Simulation summary

Compound	Space group	Method	Transverse elastic wave velocity in the polycrystal [km/s]	θ_D^el [K]
monoclinic MgHg2ZnSe4	#5	SevenNet-l3i5 (machine-learned potential)	1.600	176.2
Sc2In2GaN5	Cm	DFT (PBEsol)	3.992	587.6